First-principles data

| formula | space group | functional | zz component of the La electric-field-gradient tensor in its principal axis system [×10²¹ V/m²] | ηQ(La) | absolute value of the nuclear quadrupole coupling constant of lanthanum [MHz] | position of the highest-frequency peak in the lanthanum NQR spectrum [MHz] | zz component of the Cu electric-field-gradient tensor in its principal axis system [×10²¹ V/m²] | ηQ(Cu) |
|---|---|---|---|---|---|---|---|---|
| LaCu2Ga2 | I4/mmm, No. 139 | DFT (r2SCAN) | 7.35 | 0.00 | 36.6 | 7.85 | -1.23 | 0.00 |